{"compound": "PaHTeI", "space_group": "R3m", "method": "r2SCAN+rVV10", "M_tot (monolayer) [μB per formula unit]": 1, "overall nucleus-to-nucleus thickness of the 2D sheet [angstrom]": 4.18, "strain ε of the layer when freed from the bulk [%]": 0.2, "interlayer spacing in the crystal [angstrom]": 7.53, "shortest interatomic distance between layers [angstrom]": 4.09}
{"compound": "CrO5P", "space_group": "P4/n", "method": "r2SCAN+U+rVV10", "M_tot (monolayer) [μB per formula unit]": 1, "overall nucleus-to-nucleus thickness of the 2D sheet [angstrom]": 5.84, "strain ε of the layer when freed from the bulk [%]": -1.6, "interlayer spacing in the crystal [angstrom]": 4.44, "shortest interatomic distance between layers [angstrom]": 2.86}
{"compound": "copper fluoride CuF3", "space_group": "C2/m", "method": "r2SCAN+rVV10", "M_tot (monolayer) [μB per formula unit]": 2, "overall nucleus-to-nucleus thickness of the 2D sheet [angstrom]": 2.05, "interlayer spacing in the crystal [angstrom]": 4.39, "shortest interatomic distance between layers [angstrom]": 2.81}
{"compound": "MnSbTe4", "space_group": "C2/m", "method": "r2SCAN+rVV10", "M_tot (monolayer) [μB per formula unit]": 2.69, "overall nucleus-to-nucleus thickness of the 2D sheet [angstrom]": 3.41, "interlayer spacing in the crystal [angstrom]": 5.94, "shortest interatomic distance between layers [angstrom]": 3.40}
{"compound": "YScC", "space_group": "P21/m", "method": "r2SCAN+rVV10", "M_tot (monolayer) [μB per formula unit]": 0.11, "overall nucleus-to-nucleus thickness of the 2D sheet [angstrom]": 2.80, "interlayer spacing in the crystal [angstrom]": 5.88, "shortest interatomic distance between layers [angstrom]": 3.79}
{"compound": "manganese rhodium telluride MnRhTe4", "space_group": "P2/m", "method": "r2SCAN+rVV10", "M_tot (monolayer) [μB per formula unit]": 2.85, "overall nucleus-to-nucleus thickness of the 2D sheet [angstrom]": 3.15, "interlayer spacing in the crystal [angstrom]": 5.56, "shortest interatomic distance between layers [angstrom]": 3.54}